- Sn2CdZnO4 in Cm: DFT-r2SCAN volume 17.5 Å3/atom
- ZrPdAuIn in P4mm: PET-OMat-S (machine-learned potential) B0 89 GPa
- ordered CdSe0.5Te0.5 in P3m1: rSCAN volume 31.8 Å3/atom
- TaW3Si8 in Pmmm: DFT-PBE volume 13.9 Å3/atom